MgCo₂NiC in P4/mmm; r2SCAN meta-GGA; volume-normalized absorption cross section of a small nanosphere in water (400–700 nm) 21 μm²/μm³; volume-normalized absorption cross section of a small nanosphere in water (700–1350 nm) 3.8 μm²/μm³